Calculated properties

| formula | case | functional | remark | result |
|---|---|---|---|---|
| noncrystalline SiO2 with a mixed termination of Me3SiO (2.1 per nm²) and OH (2.1 per nm²) | etch step (*O)3Si(OSi(CH3)3) + HF(g) → (*O)3SiF + Si(CH3)3(OH)(g) (HF replacing OSi(CH3)3), at the silicon atom originally bound to oxygen at 1.59, 1.61, 1.65 and 1.65 Å, with the 1.59 Å bond being cleaved, 1.45 nm² slab model | rev-vdW-DF2//r²SCAN+rVV10 | not checked against measurements; one patch of a glass that a learned potential made; one site of one small amorphous model | adsorption energy of the pre-reaction complex (negative if exothermic) -0.42 eV; ΣE(isolated products) − ΣE(isolated reactants) 0.12 eV; reaction energy ΔE_r (free reactants to adsorbed products, desorption excluded) -0.39 eV; energy required to desorb the volatile reaction product 0.51 eV |
| otherwise Cl-covered Si(001)-2×1 | reaction GeH3C4H9(g) → GeH2C4H9* + H* (dissociative adsorption) at the two atoms of one dimer (bare Si and bare Si), 2.36 nm² cell | HSE06-D3(BJ)//r²SCAN+rVV10 | not checked against measurements | precursor-state adsorption energy before reaction (negative = bound) -1.24 eV; ΔE_rxn from the separated reactants to the product -2.52 eV; E(product, best site found) − E(separated reactants) -2.95 eV |
| β-Si3N4(0001) passivated by 6.0 NH2 and 6.0 NH per nm² | etch step (*N)2(*NH)Si(NH2) + SF4(g) → (*N)2(*NH)SiF + SF3(NH2)(g) (SF4 replacing NH2), 1.50 nm² supercell | ωB97M-V//r²SCAN+rVV10 | not checked against measurements | adsorption energy of the unreacted molecule (negative = exothermic) -0.46 eV; energy change of reaction, separated reactants to products after desorption -1.44 eV; energy of the adsorbed products relative to the separated reactants, before desorption -2.15 eV; energy of the desorbed gaseous product relative to its adsorbed state 0.70 eV |
| H/Ge(110) surface, H-covered everywhere but the reaction site | reaction SbH3(g) → SbH2* + H* (dissociative adsorption) at two bonded surface atoms (bare Ge and bare Ge), 1.36 nm² supercell | HSE06-D3(BJ)//r²SCAN+rVV10 with a CCSD(T) cluster correction | not checked against measurements | precursor-state adsorption energy before reaction (negative = bound) -0.78 eV; ΔE_rxn from the separated reactants to the product -2.26 eV |
| Si0.5Ge0.5(100)-(2×1), with one Cl on each dimer atom | etch step (*Ge)2(*SiCl)GeCl + HCl(g) → (*Ge)2GeCl2 + *SiHCl (HCl breaking the Ge-Si dimer bond), at the Ge that starts bonded to Cl at 2.16, Ge at 2.44, Ge at 2.45 and Si at 2.47 Å, whose 2.47 Å bond breaks, 1.22 nm² cell | HSE06-D3(BJ)//r²SCAN+rVV10 with a ωB97M-V cluster correction | not checked against measurements; one random arrangement of the alloy | adsorption energy of the pre-reaction complex (negative if exothermic) -0.15 eV; reaction energy ΔE_r (product relative to isolated reactants) 0.03 eV |
| Cl-covered Si(001)-2×1, with one C atom just under the site | reaction H2(g) + Cl* → H* + HCl(g) (exchange with a surface group; the two bonds swap partners) at a surface Si atom, 2.36 nm² cell | ωB97M-V//r²SCAN+rVV10 with a CCSD(T) cluster correction | not checked against measurements | precursor-state adsorption energy before reaction (negative = bound) -0.04 eV; energy change on going from the separated reactants to the separated products 0.67 eV; E(adsorbed products) − E(separated reactants), before desorption 0.52 eV; energy needed to release the adsorbed product into the gas phase 0.15 eV |
| AlN(10-10) surface with every top-layer Al capped by one NH2 and every top-layer N capped by one H | reaction N-H* + Hf(NEtMe)4 → N-Hf(NEtMe)3* + HNEtMe (first ligand exchange), 0.93 nm² supercell | ωB97M-V//r²SCAN+rVV10 | not checked against measurements | precursor-state adsorption energy before reaction (negative = bound) -1.37 eV; energy change on going from the separated reactants to the separated products -0.80 eV; energy of reaction from isolated reactants to isolated products, at the best site identified -1.18 eV; E(adsorbed products) − E(separated reactants), before desorption -1.08 eV; energy needed to release the adsorbed product into the gas phase 0.27 eV |
| fluorinated m-HfO2(-111) with 18.3 F/nm² | ligand transfer F* + AlH(CH3)2 → H* + AlF(CH3)2, which hands H to a top Hf atom (originally bonded to 5 F and 3 O), 1.31 nm² supercell | HSE06-D3(BJ)//r²SCAN+rVV10 | not checked against measurements; the starting site has a lower form; the surface is metastable, as it has a lower form | adsorption energy of the unreacted molecule (negative = exothermic) -1.89 eV |
| α-AlF3(01-12) with one extra AlF3 formula unit | ligand transfer F* + SiCl4 → Cl* + SiFCl3, which hands Cl to the added Al atom (originally bonded to 5 F; already with 2 Cl in place of as many F), 1.92 nm² supercell | HSE06-D3(BJ)//r²SCAN+rVV10 | not checked against measurements | adsorption energy of the unreacted molecule (negative = exothermic) -0.67 eV |